{"formula": "BiSn₅Mg₆", "sg": "Immm", "xc": "r2SCAN", "permittivity at 633 nm (ε1)": -7.2, "permittivity at 633 nm (ε2)": 11}
{"formula": "Cu₅PdGe₂", "sg": "Pbam", "xc": "r2SCAN", "states at the Fermi level per eV per atom of its element (Pd 4d)": 0.26, "states at the Fermi level per eV per atom of its element (Cu 3d)": 0.12, "states at the Fermi level per eV per atom of its element (Ge 4s)": 0.082, "states at the Fermi level per eV per atom of its element (Ge 4p)": 0.52}
{"formula": "pyrochlore Ru₂In₂O₇", "xc": "r2SCAN", "electron density of states mass [m_e]": 4.7, "effective density of conduction states at 300 K [per cm³]": 2.5e+20, "distance to the next conduction band of its spin [eV]": 0.07, "hole mass [m_e]": 1.5, "hole density of states mass [m_e]": 1.6, "effective density of valence states at 300 K [per cm³]": 5.1e+19}
{"formula": "Sc₂LaSe₄", "sg": "Cmcm", "xc": "r2SCAN", "mean Bader charge (La) [e]": 1.80, "mean Bader charge (Sc) [e]": 1.72, "mean Bader charge (Se) [e]": -1.31}